Within DFT-r2SCAN, TiFe (#221) is found to have a density of states N(E) averaged over approximately EF ± 0.4 eV of 0.264 states/eV per atom.
Within PBE+D3(BJ), an I substitutional on Se (ISe) (next to 1 Pt and 2 Sn) in Sn3PtS6Se2 (#1) (1 in 4) is found to have a substitutional energy of 0.3 eV.
The (0001) surface of corundum V2O3 (R-3c) (9.5 Å film) was studied in r2SCAN+D3(BJ)-ATM, where its density of states N(E) averaged over approximately EF ± 0.2 eV equals 0.483 states/eV per atom.
ordered NiPt3Ge0.5Si1.5 (#6) was studied in DFT-PBE, where its density of states N(E) averaged over approximately EF ± 0.4 eV equals 0.283 states/eV per atom.
Within DFT-PBE, ordered Cs0.25K0.75I0.5Br0.5 (#139) is found to have a C44 of 3.57 GPa, a largest normal-mode wavenumber at the simulation cell's Brillouin-zone center of 110.4 cm-1, a Poisson's ratio (Voigt–Reuss–Hill average) of 0.281, a polycrystalline P-wave velocity of 2.471 km s⁻¹, a S-wave velocity of the polycrystalline material of 1.364 km s⁻¹ and a Debye temperature from elastic constants of 125.6 K.
Within SCAN, Ga substituting for Ge (site 1 of 3) in Ge3Si3N8 (Cc) (1 in 6) is found to have a net spin magnetic moment per cell of 1 μB and a maximum local spin moment of 0.230 μB.
A (110) film of AlN (about 11 Å thick, with B for the outermost Al) was studied in DFT-PBEsol, where its electron affinity (EA) equals 5.3 eV.
Within RPBE, a neutral native As interstitial (As_{i}) in InGa4AlAs6 (#156) (36-atom cell) is found to have a computed energy of the lowest unoccupied state relative to the highest occupied state of 0.000 eV.
Mn3Ge(1 1 1) surface (#221) (6.2 Å film) was studied in DFT-PBE, where its electron work function equals 4.3 eV.
Within DFT-PBE, a neutral H interstitial (H_{i}) in ordered Ge0.5Si0.5C (#156) (36-atom cell) is found to have a net spin magnetic moment per cell of 1 μB and a maximum local spin moment of 0.144 μB.
Within DFT-PBE, rock-salt PbSe(1 1 0) surface (19.2 Å film) (remark: doubtful: it includes the strain energy of another functional's geometry) is found to have a surface energy per unit area of 0.3 J/m2.
A Sb substitutional on S (SbS) (site 1 of 2) in MoSeS (#164) (1 in 12) was studied in PBE+D3(BJ), where its substitutional energy equals 2.3 eV.
Within DFT-PBEsol, the (001) surface of Mo2C (Pbcn) (7.8 Å film) is found to have an electron work function of 3.7 eV. Measurements on Mo2C (phase not stated) find a work function of 4.74 eV.
ordered AlAs0.4P0.2Sb0.4 (#5) was studied in DFT-PBE, where its mean As–neighbor distance (4 nearest neighbors) equals 2.499 Å and its mean P–neighbor distance (4 nearest neighbors) equals 2.413 Å.
A neutral Pb vacancy (VPb) (next to 6 S) in ordered PbS0.5Se0.25Te0.25 (#160) (32-atom cell, from the pure elements) was studied in DFT-PBE, where its energy of formation equals 2.2 eV.
Within PET-OMat-S (machine-learned potential), WMo2C3(11-20) surface (#187) (8.6 Å film) is found to have a surface energy per unit area of 3.5 J/m2.
Within HSE06@PBE, tetragonal gamma-LiAlO2(0 0 1) surface (9.4 Å film) is found to have a computed smallest direct gap of 5.471 eV.
ordered Ga0.2Al0.8P(1 0 0) surface (#82) (8.6 Å film) was studied in DFT-PBE, where its VBM depth below vacuum equals 5.5 eV.
Ti2NbVN4 (#47) was studied in r2SCAN+rVV10 (remark: doubtful: it includes the strain energy of another functional's geometry), where its formation enthalpy equals -1.6 eV per atom.
ordered Si0.5Ge0.375Sn0.125 (#156) was studied in DFT-PBE, where its lattice parameter a equals 4.035 Å, its lattice constant c equals 13.29 Å, its ρ equals 3.979 g cm⁻³, its mean nearest-neighbour (NN) spacing equals 2.436 Å and its mean Ge–neighbor distance (4 nearest neighbors) equals 2.481 Å.
ordered Na0.75Li0.25F (#221) was studied in r2SCAN+D4, where its largest normal-mode wavenumber at the simulation cell's Brillouin-zone center equals 351.9 cm-1.
Within DFT (LDA), ordered In0.5Sc0.5N (#59) is found to have a formation enthalpy of -1.1 eV per atom.
Within DFT-PBEsol, Mg substituting for Al in hcp Al (P63/mmc) (1 in 48) is found to have a lattice parameter a of 2.842 Å, a lattice constant c of 4.695 Å, a ⟨d⟩ from the doped site to its 12 NNs of 2.888 Å and a per-atom volume change ΔV/V0 of 0.587 %.
Within DFT-r2SCAN, ordered Ta0.5Nb0.5C(1 1 0) surface (#123) (8.9 Å film) is found to have a computed bandgap energy of 0.0 eV.